Computed values

SnSb₂Te₄ (#166) (temperature: 300) was studied in Boltzmann equation in the hybrid HSE06+D3, where its avg. phonon linewidth/frequency (300 K, BTE, HSE06) equals 2.61 % and its proportion of lattice thermal conductivity due to interband phonon tunnelling at 300 K (Boltzmann transport, HSE06) equals 12.73 %.
α-trimanganese tetraoxide (temperature: 300) was studied in Boltzmann equation in the hybrid HSE06, where its avg. phonon linewidth/frequency (300 K, BTE, HSE06) equals 1.71 % and its proportion of lattice thermal conductivity due to interband phonon tunnelling at 300 K (Boltzmann transport, HSE06) equals 4.55 %.
NiPtF6 (R-3) (temperature: 300) was studied in Boltzmann equation in the hybrid HSE06, where its avg. phonon linewidth/frequency (300 K, BTE, HSE06) equals 2.30 % and its proportion of lattice thermal conductivity due to interband phonon tunnelling at 300 K (Boltzmann transport, HSE06) equals 3.00 %.
Cr₃GaMg₂S₈ (#166) (temperature: 300) was studied in Boltzmann equation in the hybrid HSE06, where its avg. phonon linewidth/frequency (300 K, BTE, HSE06) equals 0.87 % and its proportion of lattice thermal conductivity due to interband phonon tunnelling at 300 K (Boltzmann transport, HSE06) equals 2.65 %.
Within Boltzmann equation in the hybrid HSE06, orthorhombic TiGd₂O₅ (temperature: 300) is found to have an avg. phonon linewidth/frequency (300 K, BTE, HSE06) of 2.37 % and a proportion of lattice thermal conductivity due to interband phonon tunnelling at 300 K (Boltzmann transport, HSE06) of 8.75 %.
Within Boltzmann equation in the hybrid HSE06, Ni₂MgF₆ (#162) (temperature: 300) is found to have an avg. phonon linewidth/frequency (300 K, BTE, HSE06) of 1.37 % and a proportion of lattice thermal conductivity due to interband phonon tunnelling at 300 K (Boltzmann transport, HSE06) of 4.24 %.
alpha-CoV2O6 (C2/m) was studied in Boltzmann equation in the hybrid HSE06, where its avg. phonon linewidth/frequency (300 K, BTE, HSE06) equals 14.33 %.
Within Boltzmann equation in the hybrid HSE06, CoLaN₃ (#14) (temperature: 300) is found to have an avg. phonon linewidth/frequency (300 K, BTE, HSE06) of 3.61 % and a proportion of lattice thermal conductivity due to interband phonon tunnelling at 300 K (Boltzmann transport, HSE06) of 11.40 %.
Within Boltzmann equation in the hybrid HSE06, Li4V3OF11 (P1) is found to have an avg. phonon linewidth/frequency (300 K, BTE, HSE06) of 8.94 %.
Ni2GeO4 (Fd-3m) (temperature: 300) was studied in Boltzmann equation in the hybrid HSE06, where its avg. phonon linewidth/frequency (300 K, BTE, HSE06) equals 1.07 % and its proportion of lattice thermal conductivity due to interband phonon tunnelling at 300 K (Boltzmann transport, HSE06) equals 1.78 %.
Ga₅As₃Te₃ (#25) (temperature: 300) was studied in Boltzmann equation in the hybrid HSE06, where its avg. phonon linewidth/frequency (300 K, BTE, HSE06) equals 0.91 %.
Within Boltzmann equation in the hybrid HSE06, CrRb₂O₃ (#11) (temperature: 300) is found to have an avg. phonon linewidth/frequency (300 K, BTE, HSE06) of 8.40 %.
Sn₂Te₃ (#62) (temperature: 300) was studied in Boltzmann equation in the hybrid HSE06+D3 (remark: relaxed again to an a axis 10% shorter than its try's), where its avg. phonon linewidth/frequency (300 K, BTE, HSE06) equals 3.16 % and its proportion of lattice thermal conductivity due to interband phonon tunnelling at 300 K (Boltzmann transport, HSE06) equals 17.48 %.
NiZn₂SeO₆ (#146) (temperature: 300, grain: 20) was studied in Boltzmann equation in the hybrid HSE06, where its avg. phonon linewidth/frequency (300 K, BTE, HSE06) equals 2.38 % and its proportion of lattice thermal conductivity due to interband phonon tunnelling at 300 K (Boltzmann transport, HSE06) equals 6.86 %.
HgAg₂GeTe₄ (#121) (temperature: 300) was studied in Boltzmann equation in the hybrid HSE06, where its avg. phonon linewidth/frequency (300 K, BTE, HSE06) equals 5.29 % and its proportion of lattice thermal conductivity due to interband phonon tunnelling at 300 K (Boltzmann transport, HSE06) equals 10.24 %.
VSnO₄ (#65) (temperature: 300) was studied in Boltzmann equation in the hybrid HSE06, where its avg. phonon linewidth/frequency (300 K, BTE, HSE06) equals 2.07 % and its proportion of lattice thermal conductivity due to interband phonon tunnelling at 300 K (Boltzmann transport, HSE06) equals 2.33 %.